1. Ge (germanium), substitutional Al atom next to a substitutional As atom, exp. lattice, q = 0, C3v: r2SCAN meta-GGA average distance between the defect Al and its 3 neighbouring Ge atoms in a supercell of 64 lattice sites sampled at a single k-point 2.441 Å, total spin magnetic moment 0 Bohr magnetons